Simulation summary

crystal; symmetry; method; result
Pt2Mg3Ba2; C2/m; r2SCAN; "imaginary part of the dielectric constant due to interband transitions at 3 eV 8.1; imaginary part of the dielectric constant due to interband transitions at 5 eV 4.1"
RhRbSeS; R3m; r2SCAN + spin-orbit coupling; "magnitude of the valence-band spin splitting 29 meV; magnitude of the conduction-band spin splitting 20 meV"